Crystal; Symmetry; System; Theory; Binding energy of a single interstitial Pt atom [eV]; Relaxation volume of one Pt interstitial [Å3]; Change in total magnetic moment of the cell on adding one Pt atom [Bohr magnetons]
Pt₃Ge₂; #62; interstitial platinum; r²SCAN; -0.70; 23.5; 0.00